DFT results

CaNa4Sb2 [R-3m, #166] / r2SCAN+rVV10 / net spin moment 0.00 μB per atom
Ru3ErC [Pm-3m, #221] / r2SCAN meta-GGA (remark: 4f moments left out) / net spin moment 0.00 μB per atom
RuCd2H6 [R-3] / G0W0 with the Bethe-Salpeter equation (from r2SCAN) / lowest direct excitonic transition energy from G₀W₀ and the Bethe–Salpeter equation 3.65 eV / computed exciton binding energy E_b accounted for in the optical band gap 0.36 eV
calcium squarate [C2/m, #12] / r2SCAN meta-GGA / static k value 6.4
WNH3O3 [P1, #1] / r2SCAN+rVV10 / net spin moment 0.00 μB per atom
PaNi2 [Fd-3m] / PBEsol, Reuss's bound at 300 K / bulk modulus in the Reuss approximation at 300 K calculated with the PBEsol functional 171.3 GPa
YCl3 [C2/m] / HSE06 hybrid DFT / computed lowest direct bandgap 6.13 eV
MgMnBr6 [R3] / r2SCAN+rVV10 / atomic volume 27.3 A^3/atom